Calculated properties

Formula, Symmetry, Theory, Remark, Result
orthorhombic Sc6PdPt5, Cmmm, r²SCAN, -, "electron occupation of the 3d subshell per scandium atom 1.8; scandium 3d band centre (filled states only, Fermi level at zero) -3.00 eV; electron occupation of the 4d subshell per palladium atom 9.3; palladium 4d band centre (filled states only, Fermi level at zero) -3.60 eV; electron occupation of the 5d subshell per platinum atom 9.0; platinum 5d band centre (filled states only, Fermi level at zero) -3.86 eV"
orthorhombic Co5Ni6Pd, Cmmm, r²SCAN, -, resistivity–mean free path product along the worst axis 9.68 ×10⁻¹⁶ Ω m²; transport spin polarization 76 %
TiNbMn, Imma, r²SCAN, -, titanium electric field gradient (Vzz) 1.63 ×10²¹ V/m²; (Vxx − Vyy)/Vzz at the Ti site 0.12; Ti quadrupolar coupling constant CQ (absolute value) 9.73 MHz; highest Ti NQR frequency 2.08 MHz; niobium electric field gradient (Vzz) 7.22 ×10²¹ V/m²; (Vxx − Vyy)/Vzz at the Nb site 0.37
monoclinic Ni2PdSe6, C2/m, r2SCAN+rVV10, -, Fermi-level density of states 0.42 per eV per atom
triclinic C16H15BrN2OS2, P-1, r2SCAN+rVV10, -, electron occupation of the 2p subshell per carbon atom 2.8; occupied C 2p band center relative to the valence band maximum -5.10 eV; electron occupation of the 1s subshell per hydrogen atom 0.7; occupied H 1s band center relative to the valence band maximum -5.93 eV; electron occupation of the 2p subshell per oxygen atom 4.2; occupied O 2p band center relative to the valence band maximum -4.75 eV
tetragonal CuAu6Sb, P4/mmm, r²SCAN, -, imaginary part of the interband dielectric function at 3 eV 8.9; imaginary part of the interband dielectric function at 5 eV 5.8
LaCuAs2, P4/nmm, r²SCAN, -, spectral reflectance R(λ) at 450 nm 44 %; spectral reflectance R(λ) at 550 nm 39 %; spectral reflectance R(λ) at 633 nm 38 %; spectral reflectance R(λ) at 650 nm 38 %
Ti2IrTe6, C2/m, r2SCAN+rVV10, "metallic, and in good metals electrons carry most of the heat", Pugh's ductility index (B/G) 1.82; vl 2.74 km/s; transverse sound velocity 1.54 km/s; Debye-averaged speed of sound 1.71 km/s; Debye temperature TD 170 K; minimum lattice thermal conductivity 0.36 W m⁻¹ K⁻¹
orthorhombic YbAuSn, Imm2, r²SCAN, -, unscreened free-carrier plasma energy ħω_p 2.04 eV; lowest bare plasma energy over all polarisations 1.52 eV; energy of the lowest plasmon mode 13.00 eV; solar absorptance αs (opaque) 44 %; light transmittance τv of a 10 nm layer 22 %; width of the photon-energy range with hyperbolic dispersion 0.00 eV
ZrV2Fe9, R-3m, r2SCAN+SOC, -, magnetocrystalline anisotropy K -0.30 MJ/m³; magnetic anisotropy ΔE -0.027 meV per magnetic atom; total spin magnetisation (μ₀M_spin) 1.17 T
orthorhombic Ti2Zn5Al, Pbam, r²SCAN, "metallic, and in good metals electrons carry most of the heat", Pugh's ductility index (B/G) 1.63; vl 5.73 km/s; transverse sound velocity 3.33 km/s; Debye-averaged speed of sound 3.69 km/s; Debye temperature TD 449 K; minimum lattice thermal conductivity 1.2 W m⁻¹ K⁻¹
tetragonal Y2Al2Ge2C, I4/mmm, r²SCAN, -, optical absorption per unit volume of a small spherical particle in water between 400 and 700 nm 14 μm²/μm³; optical absorption per unit volume of a small spherical particle in water between 700 and 1350 nm 4.4 μm²/μm³
tetragonal Ca2AgAu4Ge3, P-4m2, r²SCAN, -, Au–Ge nearest-neighbor distance 2.45 angstrom; Ag–Au nearest-neighbor distance 2.69 angstrom; Ca–Ge nearest-neighbor distance 3.32 angstrom
rhombohedral K2TlInBr6, R3, r2SCAN+SOC, -, valence-band spin splitting 0.00 meV; spin-splitting parameter α of the valence band 0.09 eV Å; energy separation of the spin-split conduction bands 0.00 meV; conduction-band spin-splitting coefficient α 0.09 eV Å
orthorhombic Sc5Sn2Bi2, Cmce, r²SCAN, -, μ0M 0.057 T; spin polarization P at the Fermi energy 69 %
CsMgH3, Pmmn, HSE, -, calculated minimum direct band gap 4.02 eV; calculated band gap in the presence of spin-orbit coupling 3.94 eV